| Formula | Symmetry | Case | Theory | Remark | Substitutional energy [eV] |
|---|---|---|---|---|---|
| Na$_2$Ga$_2$GeSe$_6$ | Fdd2, orthorhombic | Al$_{\mathrm{Ge}}$ center, sublattice concentration 1/4 | DFT-r2SCAN | - | -0.7 |
| YbZn$_{11}$ | I4$_1$/amd, tetragonal | Au$_{\mathrm{Zn}}$ center (site 1 of 3), sublattice concentration 1/22 | DFT-PBEsol | - | -0.6 |
| MoCr$_4$Pt | F$\bar{4}$3m, cubic | Mn$_{\mathrm{Cr}}$ center, sublattice concentration 1/16 | optB88-vdW | - | -0.3 |
| CaCu4In | F-43m | Zr substituting for Ca, 1 in 4 | TM | doubtful: it includes the strain energy of another functional's geometry | -0.5 |
| NiAs-type PtSn | - | Fe$_{\mathrm{Sn}}$ center, sublattice concentration 1/16 | DFT-PBEsol | - | 2.1 |
| LuAlO$_3$ | Imma, orthorhombic | Ge$_{\mathrm{Al}}$ center, sublattice concentration 1/8 | DFT-r2SCAN | - | 7.6 |
| Mg$_2$ZrTiN$_4$ | P2/m, monoclinic | Si$_{\mathrm{N}}$ center (next to 3 Mg, 1 Ti and 2 Zr), sublattice concentration 1/16 | r2SCAN+rVV10 | - | 7.5 |
| ScNi$_2$Al$_3$ | P6$_3$/mmc, hexagonal | Zn$_{\mathrm{Ni}}$ center, sublattice concentration 1/16 | DFT-r2SCAN | - | 1.2 |
| ordered NbAs$_{0.375}$P$_{0.625}$ | Amm2, orthorhombic | Si$_{\mathrm{P}}$ center (site 4 of 4), sublattice concentration 1/10 | DFT-r2SCAN | - | 1.7 |
| Sc12ZrIn3 | P4/mmm | Zn substituting for In (site 2 of 2), 1 in 6 | DFT-HSE06 | - | 0.9 |
| 2H-NbSe2 | P63/mmc | Te substituting for Se, 1 in 16 | r2SCAN+D3(BJ)-ATM | doubtful: the cells may differ in a second way, such as a distortion that only some of them made, so their differences needn't come from the stated change | 0.6 |
| ordered Ga$_{0.75}$Al$_{0.25}$Sb | P$\bar{4}$m2, tetragonal | Zn$_{\mathrm{Ga}}$ center (site 1 of 2), sublattice concentration 1/12 | MS1 | doubtful: it includes the strain energy of another functional's geometry | 0.5 |
| juangodoyite Na2CuC2O6 | P21/c | Ag substituting for Na, 1 in 8 | DFT-r2SCAN | doubtful: it includes the strain energy of another functional's geometry | 3.4 |
| Zr$_2$S$_3$ | P$\bar{3}$1c, trigonal | Ta$_{\mathrm{Zr}}$ center (site 2 of 3), sublattice concentration 1/16 | DFT-PBEsol | - | 1.8 |
| KBiSeTe | R3m, rhombohedral | Cl$_{\mathrm{Se}}$ center, sublattice concentration 1/7 | DFT-HSE06 | doubtful | -0.3 |
| SrScPt2In | I-4m2 | Zr substituting for Sc, 1 in 5 | PET-OMat-S (machine-learned potential) | - | 0.5 |